First-principles data

isolated ZrO2(111) slab of 5 cation planes built from the cubic P-43m phase, at -4.5% biaxial strain, bare, held to its symmetry; PBEsol on r²SCAN+rVV10 geometries (remark: not checked against measurements); parent-crystal energy at the film's strain, referenced to the bulk monoclinic P21/c phase at zero strain: 189.6 meV per cation
a free-standing (101) film of 8 cation layers cut from polar orthorhombic (Pca21) HfO2, polar axis c, at -1.5% biaxial strain, bare; LDA on r²SCAN+rVV10 geometries (remark: not checked against measurements); parent-crystal energy at the film's strain, referenced to the bulk monoclinic P21/c phase at zero strain: 49.6 meV per cation